(101) surface of α-cristobalite SiO<sub>2</sub> with 4.9 Q³ silanols/nm², band of the bend of CH bonded to two C and Ir (the 4th highest in wavenumber of 5 such; 2 modes per cell) at the reacting site after the step O-H* + Ir(MeCp)(chd) → O-Ir(chd)* + MeCpH (chd = 1,3-cyclohexadiene), lateral cell size 1.6 nm² | GGA-PBEsol (remark: such values missed their lab check in r2SCAN+rVV10; the product may have lower forms) | intensity-weighted band centre (harmonic): 867 cm⁻¹